## amorphous oxide with a metal composition of In:Ga:Zn = 2:3:1, O atom (bonded to 1 In and 2 Ga; 2.66 Å from the defect) at an O vacancy (charge +2; the missing O was bonded to 2 In and 1 Ga; nearest metals In at 2.1 Å, In at 2.4 Å, Ga at 2.8 Å, Ga at 3.1 Å and Zn at 3.3 Å)
HSE06 on r²SCAN geometries results
remark: such values missed their lab check; a learned potential made the glass; includes a lasting rearrangement of the glass
nuclear quadrupole coupling constant C_Q of ¹⁷O: 5.04 MHz

## amorphous oxide of Ga and Zn in the atomic ratio 5:1, O atom (bonded to 2 Ga and 1 Zn; 3.65 Å from the defect) at interstitial H (charge -1; as H on metal; nearest metals Zn at 1.7 Å, Ga at 1.7 Å, Ga at 2.6 Å, Ga at 2.6 Å and Ga at 3.3 Å)
LAK on r²SCAN geometries results
remark: such values missed their lab check; a learned potential made the glass; usually not the lowest form at this charge
nuclear quadrupole coupling constant C_Q of ¹⁷O: 4.81 MHz